{"compound": "SrAg₂InGa", "space_group": "Imm2, No. 44", "method": "MS-B86bl", "D(E) averaged from about 0.4 eV below to about 0.4 eV above EF [states/eV per atom]": 0.439}
{"compound": "Ti₃CN₂", "space_group": "P2₁/m, No. 11", "system": "substitutional Cl impurity at the C site, on 1 of 4 sublattice sites", "method": "HSE06", "D(E) averaged from about 0.4 eV below to about 0.4 eV above EF [states/eV per atom]": 0.281}
{"compound": "ZrTi₆Sb₆", "space_group": "P6/mmm, No. 191", "system": "substitutional Hf impurity at the Ti site, on 1 of 12 sublattice sites", "method": "BEEF-vdW", "D(E) averaged from about 0.4 eV below to about 0.4 eV above EF [states/eV per atom]": 0.624}
{"compound": "MnCo4Ga3", "space_group": "Pmmm", "system": "neutral Ga-on-Mn antisite, 32-atom cell", "method": "optPBE-vdW", "D(E) averaged from about 0.4 eV below to about 0.4 eV above EF [states/eV per atom]": 0.585, "spin polarization near the Fermi level [%]": 23.61, "cell spin magnetic moment [μ_B]": 14.12, "largest single-site spin moment (m_max) [μ_B]": 3.089}
{"compound": "ZrS", "space_group": "P4/nmm", "system": "Pb substituting for Zr, 1 in 16", "method": "r2SCAN", "D(E) averaged from about 0.4 eV below to about 0.4 eV above EF [states/eV per atom]": 0.537}
{"compound": "Y3NiZn2Al3", "space_group": "P-62m", "method": "r2SCAN+rVV10", "D(E) averaged from about 0.4 eV below to about 0.4 eV above EF [states/eV per atom]": 0.590}
{"compound": "hexagonal Nb₅Ge₃", "system": "neutral interstitial O, 32 atoms/cell", "method": "PBEsol", "D(E) averaged from about 0.4 eV below to about 0.4 eV above EF [states/eV per atom]": 0.610}
{"compound": "MoAl₄", "space_group": "Cm, No. 8", "system": "substitutional Ga impurity at the Al site (site 6 of 7), on 1 of 24 sublattice sites", "method": "PBEsol", "D(E) averaged from about 0.4 eV below to about 0.4 eV above EF [states/eV per atom]": 0.372}